DFT results

* Ga2Al3P3As2 (R3m), +0.5% biaxial strain in the (0001) plane: PBEsol computed energy gap 1.2 eV
* beta-BeO, ε_biax = +1.2% in the (100) plane: PBEsol+D3(BJ) elastic strain energy 2.577 meV per atom, average in-plane normal stress (+ tensile, − compressive) 4.971 GPa
* orthorhombic Hf3Ti3MoW2Cu3 (No. 44): PET-MAD-S 1.6 (machine-learned potential) formation energy per atom 0.0 eV atom⁻¹
* rhombohedral RbAuF6 (No. 166): LDA (remark: doubtful: it includes the strain energy of another functional's geometry) formation energy per atom -1.7 eV atom⁻¹